Computed values

When CuCrO₂ (copper chromium oxide) in C2/m ((001) biaxial strain, ε = +0.5%) is calculated with GGA-PBEsol, the unit-cell edge length a is 4.955 angstrom, the b is 2.973 angstrom, the unit-cell parameter c is 5.948 angstrom, the crystallographic density D_x is 5.795 g cm⁻³, the mean NN distance is 1.872 angstrom and the shortest Cu–X distance (X in the first shell) is 1.838 angstrom.
When Mg2CdHg2Te5 in I-4m2 (+1.5% biaxial strain in the (110) plane) is calculated with LDA, the average volume per atom is 33.4 Å3/atom.